When a shorted capacitor of polar (Pca21) HfO2 (001) between W(110) electrodes (8 cation planes thick, bcc W strained to fit the film, abrupt single-domain model, polarization counted from cubic fluorite, with 1/2 O added for each outermost cation at its top interface, polarized toward the top interface, planes counted from the interface that the polarization points away from) is calculated with r2SCAN+rVV10 (remark: not checked against measurements), the layer-projected DOS at the Fermi energy, cation layer 7 is 0.0066 per eV per cation and the layer-projected DOS at the Fermi energy, cation layer 8 is 0.13 per eV per cation.